Computed values

At the r²SCAN level, an O atom (bonded to 1 In and 2 Ga; 2.42 Å from the defect) at an O vacancy (charge 0; the missing O was bonded to 2 In and 1 Ga; nearest metals Ga at 1.5 Å, In at 1.7 Å, In at 2.5 Å, Ga at 2.8 Å and Zn at 3.1 Å) in a-In–Ga–Zn–O with cation ratio In:Ga:Zn = 2:3:1 (remark: not checked against measurements; a learned potential made the glass; with the core hole its sign may differ) shows an initial-state contribution to the O 1s binding energy shift from the average over O atoms in the defect-free film of -0.06 eV and an initial-state ΔBE(O 1s) vs. the same atom without the defect of 0.23 eV.
According to r²SCAN, TaAl3 [I4/mmm] (D022 structure, under a constant hydrostatic pressure of 8 GPa, in tension along [100], other stresses relaxed, stress and strain counted from the hydrostatic state) (remark: not checked against measurements; approximate; only a few wavevectors were tested) has a critical true stress σc (phonon instability occurs first) of 26.4 GPa and a relative elongation ΔL/L0 at the first loss of stability of 13.5 %.
At the r2SCAN+rVV10 on rescaled rev-vdW-DF2 geometries level, one substitutional hafnium atom on the molybdenum sublattice 0.1 Å beneath the Mo/Si-terminated (110) facet of tetragonal-phase MoSi2 (remark: the same calculation in rev-vdW-DF2 missed its lab check on pure metals) shows an E_sub (Hf replacing Mo, solid Hf and Mo as references) of -0.18 eV and an energy change on moving the impurity to this site from an equivalent site 4.6 Å below the surface of -1.34 eV.
According to GGA-PBEsol, Be/Zr co-substituted GaN in the layered hexagonal phase, kept flat, with cation-site fractions of 4.17% and 4.17%, respectively (stress-free, one quasi-random Ga44Be2Zr2N48 cell) (remark: the same calculation in HSE06 missed its lab check) has a calculated VBM–CBM gap (counting any defect levels) of 1.4 eV.
According to r2SCAN molecular dynamics, the recoil ejection of H from the surface of Si(110):H (1 H per top Si) + 1.6 HCl/nm² (kick along the outward normal to the H atom, which has 1 H-Si bond to the surface and lies 1.12 Å below the highest atom, 1.25 nm² cell at 0 K, one trajectory after a recoil of 4.086 eV) has an atomic-sphere magnetic moment of the H at t = 1.95 fs of 0.00 Bohr magnetons, an atomic-sphere magnetic moment of the H at t = 4.07 fs of 0.00 Bohr magnetons, an atomic-sphere magnetic moment of the H at t = 6.24 fs of 0.00 Bohr magnetons, an atomic-sphere magnetic moment of the H at t = 10.89 fs of 0.32 Bohr magnetons, an atomic-sphere magnetic moment of the H at t = 17.52 fs of 0.36 Bohr magnetons and an atomic-sphere magnetic moment of the H at t = 27.1 fs of 0.38 Bohr magnetons.
At the HSE06 on r2SCAN geometries level, an In atom (bonded to 5 O at 2.05 to 2.23 Å) in In2O3 (amorphous) (defect-free, quenched sample 7) (remark: such values missed their lab check, which had only other elements; a learned potential made the glass) shows an indium-115 quadrupolar coupling C_Q of 318 MHz.
At the r²SCAN level, in-plane B diffusion along the coincidence interface between Cu(111) and Si-terminated 3C-SiC(111) (matched at 13:9 surface cells, rotated by 13.9°, SiC strained by -1.4% and -1.4%) (remark: this method missed its lab check; an idealized interface) shows an energy penalty for substitutional occupancy by B relative to its most stable state there of 0.38 eV and an excess energy of B on an interstitial site over the most favorable B configuration there of 0.00 eV.
At the optB86b-vdW on r2SCAN geometries level, vacancy-assisted Y migration in RuAl [Pm-3m] (on Al's site, paired with a vacancy of Al) (remark: not checked against measurements; a structure wasn't relaxed in its final electronic state; the vacancy wasn't relaxed in its final electronic state; in the lowest pair an atom of Ru has filled the Al vacancy and left its own site empty) shows a solute–vacancy binding energy (positive = attractive) of 0.53 eV.